DFT results

At the r²SCAN level, BP (F-43m) with C on 3.12% of the P sites (1.3×10²¹ cm⁻³) (periodic array of neutral dopants, at the undoped r2SCAN lattice, no spin-orbit coupling) (remark: the same calculation in HSE06 missed its lab check) shows an optical effective mass of the holes of 0.419 m_e and a unscreened plasma energy of 2.10 eV.